{"formula": "hydroxylated α-Al2O3(0001), with 15.3 bridging OH per nm²", "case": "band of the Al-O stretch of OH bonded to two Al (mixed with the motion of the slab's own bonds; one mode per cell) at the reacting site after the step O-HfCl3* + H2O → O-HfCl2(OH)* + HCl (earlier: HfCl4 binds at O-H and loses Cl as HCl), 1.4 nm² cell", "xc": "r2SCAN+rVV10", "remark": "the product may have lower forms", "mean length of the stretching bonds [Å]": 1.799, "Cartesian force constant between the bond's two atoms (along the bond) [eV/Å²]": 11.9}
{"formula": "amorphous SiO2 surface carrying 4.1 × 10¹⁴ OH/cm²", "case": "band of the C-C stretch of CH bonded to two C and Hf (the higher in wavenumber of 2 such; 2 modes per cell) at the reacting site after the step O-H* + O-Hf(C5H5)(NMe2)2* → (O)2Hf(C5H5)(NMe2)* + HNMe2 (earlier: HfCp(NMe2)3 binds at O-H and loses NMe2 as HNMe2), cell area 1.5 nm²", "xc": "rev-vdW-DF2", "remark": "one small patch, and a learned potential made the glass; the product may have lower forms", "mean length of the stretching bonds [Å]": 1.422}
{"formula": "H-terminated Si(100)-(2×1) (one H per dimer atom)", "case": "band of the antisymmetric Si-Cl stretch of Cl bonded to Si (one mode per cell) at the reacting site after the step Si-H* + Si(nPr)Cl3 → Si-Si(nPr)Cl2* + HCl, cell area 1.2 nm²", "xc": "rev-vdW-DF2", "remark": "the product may have lower forms", "mean length of the stretching bonds [Å]": 2.087}
{"formula": "Ge(100)-(2×1), with one OH and one H on each dimer, and every OH on the same side of the row", "case": "band of the O-H stretch of weakly hydrogen-bonded OH bonded to Ge (2 modes per cell) at the reacting site after the step O-H* + SiMe3(NMe2) → O-SiMe3* + HNMe2, 1.3 nm² cell", "xc": "r2SCAN+rVV10", "remark": "the product may have lower forms", "mean length of the stretching bonds [Å]": 0.970, "Cartesian force constant between the bond's two atoms (along the bond) [eV/Å²]": 46.8, "hydrogen-bond length from H to O [Å]": 2.36}
{"formula": "β-Si3N4(0001) with 6.0 NH2 and 6.0 NH per nm²", "case": "band of the N-H stretch of NH bonded to two Si (the higher in wavenumber of 2 such; one mode per cell) at the reacting site after the step N-H* + Hf(OMe)4 → N-Hf(OMe)3* + MeOH, 1.5 nm² cell", "xc": "rev-vdW-DF2", "remark": "the product may have lower forms", "mean length of the stretching bonds [Å]": 1.024}
{"formula": "NH2/H-terminated AlN(10-10) (one NH2 on each surface Al, one H on each surface N)", "case": "band of the antisymmetric N-H stretch of weakly hydrogen-bonded NH2 bonded to Al and Hf (one mode per cell) at the reacting site after the step N-H* + Hf(NMe2)4 → N-Hf(NMe2)3* + HNMe2, cell area 0.9 nm²", "xc": "rev-vdW-DF2", "remark": "the product may have lower forms", "mean length of the stretching bonds [Å]": 1.033}